DFT results

orthorhombic beryllium sulphide (space group Imm2)
functional: r2SCAN
volume: 15.5 Å³ per atom